{"formula": "rhombohedral InSc3O6", "sg": "#148", "xc": "AM05", "formation energy [eV/atom]": -3.0}
{"formula": "monoclinic Ta3VC2Si2", "sg": "#6", "xc": "DFT (PBEsol)", "formation energy [eV/atom]": -0.5}
{"formula": "orthorhombic In3P2As", "sg": "#25", "xc": "AM05", "remark": "doubtful: it includes the strain energy of another functional's geometry", "formation energy [eV/atom]": -0.2}
{"formula": "rhombohedral BaIrNiZn", "sg": "#160", "xc": "DFT (r2SCAN)", "formation energy [eV/atom]": -0.2}
{"formula": "tetragonal Ta2GeSi3", "sg": "#99", "xc": "hybrid DFT (HSE06)", "formation energy [eV/atom]": -0.4}
{"formula": "tetragonal Zr2ZnGa", "sg": "#123", "xc": "optB86b-vdW", "remark": "doubtful: it includes the strain energy of another functional's geometry", "formation energy [eV/atom]": -0.4}
{"formula": "CaPb4Se4S", "sg": "I4/m", "xc": "DFT (r2SCAN)", "formation energy [eV/atom]": -1.0}
{"formula": "orthorhombic H2I3", "sg": "#43", "xc": "rVV10", "formation energy [eV/atom]": -0.2}
{"formula": "trigonal NaSrRhF6", "sg": "#149", "xc": "PET-MAD-S 1.6 (machine-learned potential)", "formation energy [eV/atom]": -2.9}
{"formula": "rhombohedral RbReCl6", "sg": "#148", "xc": "DFT (r2SCAN)", "formation energy [eV/atom]": -1.2}
{"formula": "GeNb2GaSb2", "sg": "P-4m2", "xc": "DFT (LDA)", "formation energy [eV/atom]": -0.4}
{"formula": "trigonal YBiCu2O4", "sg": "#164", "case": "periodic 1/1 multilayer", "xc": "MS2", "remark": "doubtful: it includes the strain energy of another functional's geometry", "formation energy [eV/atom]": -1.6}
{"formula": "rhombohedral Hf2NiSn3", "sg": "#166", "xc": "DFT (PBEsol)", "formation energy [eV/atom]": -0.2}
{"formula": "rhombohedral HgIn4Sb4S", "sg": "#160", "xc": "BLYP", "remark": "doubtful: it includes the strain energy of another functional's geometry", "formation energy [eV/atom]": -0.1}
{"formula": "triclinic AuCuInGaTeSe3", "sg": "#1", "xc": "DFT (PBEsol)", "formation energy [eV/atom]": -0.3}
{"formula": "ZrTa2AlC2", "sg": "P63/mmc", "xc": "DFT (r2SCAN)", "formation energy [eV/atom]": -0.8}
{"formula": "K2InScS4", "sg": "P-3m1", "xc": "vdW-DF-cx", "formation energy [eV/atom]": -1.6}
{"formula": "monoclinic AgCu3O2", "sg": "#3", "xc": "DFT (PBEsol)", "formation energy [eV/atom]": -0.3}
{"formula": "trigonal ZnAl2SnO6", "sg": "#164", "xc": "vdW-DF2", "formation energy [eV/atom]": -2.4}
{"formula": "cubic BaY3Pd", "sg": "#221", "xc": "DFT (r2SCAN)", "formation energy [eV/atom]": -0.2}
{"formula": "ZrTa2Nb3", "sg": "P4/mmm", "xc": "revTPSS", "formation energy [eV/atom]": 0.0}
{"formula": "monoclinic BaPbZnO2Br2", "sg": "#8", "xc": "DFT (LDA)", "remark": "doubtful: it includes the strain energy of another functional's geometry", "formation energy [eV/atom]": -1.9}
{"formula": "Ta2AlC", "sg": "R3m", "xc": "AM05", "remark": "doubtful: it includes the strain energy of another functional's geometry", "formation energy [eV/atom]": -0.6}
{"formula": "trigonal Sc3Zn2Ga", "sg": "#164", "xc": "PET-OMat-S (machine-learned potential)", "formation energy [eV/atom]": -0.5}